According to CCSD(T)//ωB97X-D3(BJ), TaH2F⁻ formation by electron attachment to gas-phase TaH2F2 with loss of a neutral fluorine atom (remark: not checked against measurements; a ground state's spin is unsure) has an Eth (thermochemical, 0 K) of 6.00 eV.
According to r2SCAN on HSE06 geometries, Au on Si's site next to interstitial F in diamond cubic Si [Fd-3m] (charge 0, spin 1, about Cs symmetry, nucleus: Au with 5 Si at 2.41 to 2.96 Å and 1 F at 2.50 Å, part of the defect, 2.41 Å from the atom with the most spin) (remark: the ground state is unsure) has a ∫(ρ↑ − ρ↓) dV over the atom's Voronoi cell of 0.248 electrons.